## Zr2Pt2AlBi in I-42d, (110) surface, 4.5 Å film
r2SCAN results
mean distance to the nearest neighbour: 2.588 Å
distance between the film's outermost nuclei: 3.043 Å
shortest distance between two atoms: 2.468 Å

## CaMgPd2Si2 in P-3m1, Au-for-Pd substitution, sublattice concentration 1/18
r²SCAN+D3(BJ)+SOC results
substitution energy: 0.40 eV

## BaSr2CrF8 in P-1, neutral Cu in an interstitial position, vs. pure elements, 36 atoms/cell
r²SCAN+rVV10 results
formation energy: 2.95 eV

## YScRuAg(110) surface in P4mm, film thickness 11.7 Å
PBEsol results
surface energy: 1.40 J/m²

## Ga5Al3N5P3 in P3m1, Ge-for-Ga substitution (site 4 of 5), sublattice concentration 1/15
PBEsol results
density of states within about 0.4 eV of the Fermi level: 0.120 states/eV per atom

## CdGaAsS in R3m
PBEsol results
hole mass (harmonic mean over directions): 0.095 m_e
shear modulus (Hill average): 29.49 GPa
Young's modulus (Hill average): 76.83 GPa
elastic constant C11: 108.7 GPa
elastic constant C12: 42.39 GPa

## Cs2SnSb2 in C2/c
HSE06 results
lattice constant a: 11.11 Å
lattice constant b: 15.64 Å
lattice constant c: 7.534 Å

## Pt2PdGe4 in R-3m, (10-11) surface, 10.2 Å film
GAM results
density of states within about 0.2 eV of the Fermi level: 0.432 states/eV per atom

## Fe2Co3(0001) surface in R-3m, film thickness 8.1 Å
LDA results
work function: 4.69 eV

## In3N2P in P1, neutral native N interstitial, vs. pure elements, 24 atoms/cell
PBEsol results
remark: doubtful: it includes the strain energy of another functional's geometry
formation energy: 1.99 eV

## Ti2Fe in I4/mmm
PBEsol results
calculated band gap: 0.00 eV

## ordered W0.2Mo0.8Ge2(001) surface in Fmmm, film thickness 11.7 Å
r2SCAN results
work function: 4.26 eV

## ZrTaW2C4 in P21/m
PBEsol results
volume: 11.0 Å³ per atom

## CeCu2In(110) surface in Fm-3m, film thickness 9.4 Å
BEEF-vdW results
density of states within about 0.2 eV of the Fermi level: 1.646 states/eV per atom
spin polarisation near the Fermi level: 48.89 %
largest spin moment on one atom: 0.983 μB

## RhCo2Al3 in P4/mmm
HSE06 results
calculated band gap: 0.00 eV

## Hf2TaC2N in P3m1
PBEsol results
elastic constant C33: 501.4 GPa
elastic constant C44: 216.9 GPa
Poisson's ratio (Hill average): 0.222
longitudinal speed of sound in a polycrystal: 6.267 km/s
transverse speed of sound in a polycrystal: 3.748 km/s
elastic Debye temperature: 546.0 K